Computed values

| Compound | Space group | Method | Result |
|---|---|---|---|
| tetragonal CaTiVIr2 | I-4m2, no. 119 | DFT-r2SCAN | volume 18.7 Å³ per atom |
| rhombohedral AgZn8Ga6 | R-3, no. 148 | DFT-r2SCAN | colour CIELAB (L*) 94; colour CIELAB (a*) 0.00; colour CIELAB (b*) 0.00; colour CIELAB (C*) 0.00 |